DFT results

Au on Si's site in Ti5Si3 (space group P63/mcm) (rich limits set by the pure elements or spontaneous vacancies, ignoring other compounds) was studied in PBEsol on r2SCAN geometries (remark: not checked against measurements), where its dissolution energy of Au from bulk Au (Ti-rich) equals -0.57 eV and its dissolution energy of Au from bulk Au (Si-rich) equals 1.66 eV.